Computed values

polar Pca2₁ Hf0.5Zr0.5O2 with cation-site fractions of 9.38% Y and 9.38% V, zero stress, single Hf13Zr13Y3V3O64 SQS, homogeneous polarization switching via Pbcm, O ions crossing the cation planes by r²SCAN+rVV10 (remark: this method missed its lab check; the polar phase is strongly distorted; real films switch at far lower fields) => forward-switching intrinsic E_c, from the steepest gradient of the energy–polarization path 13.5 MV/cm, intrinsic E_c from the steepest slope of the path (backward) 8.7 MV/cm
4H-carborundum, Al_Si-Sc_Si complex, 4H polytype, charge -1, spin 1/2, on the hexagonal site of Si and the quasi-cubic site of Si, about Cs symmetry, nucleus: Si with 4 C at 1.83 to 1.88 Å, 1.83 Å from the atom with the most spin, mean of 2 alike by r²SCAN on HSE06 geometries (remark: the isotropic part lacks core polarization) => ²⁹Si a_iso 27.3 MHz, anisotropic ²⁹Si hyperfine constant b (A∥ = a + 2b) 0.51 MHz